| Crystal | Symmetry | System | Functional | Volume [Å3/atom] |
|---|---|---|---|---|
| HgZn3S2Se2 | Pm | +1% uniaxial strain along [100] | HSE06 | 23.1 |